Computed values

compound & symmetry & expt. & method & largest local spin magnetic moment μ$_{spin}$ [μ_B] \\
\hline
tetragonal Bi1 Mn1 Na1 & P4/nmm, No. 129 & ordered moment = 4.58 μB (PbFCl type, for Mn, extrapolated to 0 K) & r2SCAN & 4.192 \\